According to DFT (r2SCAN), SrZrPdTe3 in P21/m has a minimum nearest-neighbour distance of 2.665 angstrom.